Simulation summary

Q: What does PBEsol give for the band of the torsion of CH3 bonded to C (mixed with the motion of the slab's own bonds; one mode per cell) at the reacting site after the step N-H* + Hf(NEtMe)4 → N-Hf(NEtMe)3* + HNEtMe on Si(100)-(2×1), with one NH2 and one H on each dimer, and every NH2 on the same side of the row (1.2 nm² cell) (remark: not checked against measurements; the product may have lower forms; less sure, as it couples to atoms that were held; rough, from few k-points)?
A: The IR intensity per cell summed over both in-plane directions is 9.8 km/mol.

Task: estimate the rev-vdW-DF2 result for the band of the bend of OH bonded to Si (mixed with the Si-O stretch of OH bonded to Si; the higher in wavenumber of 2 such; one mode per cell) at the reacting site before the step O-H* + O-SiCl3* → (O)2SiCl2* + HCl (earlier: SiCl4 binds at O-H and loses Cl as HCl) on amorphous SiO₂ with a surface OH density of 4.1 nm⁻² (1.5 nm² supercell) (remark: not checked against measurements; one small patch, and a learned potential made the glass).
Answer: per-cell infrared absorption intensity for light polarized normal to the surface 50 km/mol